crystal & space group & functional & remark & ΔH$_{mix}$ from the Pm$\bar{3}$m end members Se and S [meV/atom] \\
\hline
tetragonal SeS & P4/mmm, no. 123 & rev-vdW-DF2 & doubtful: the cell and its end members may not have kept one structure & 8.658 \\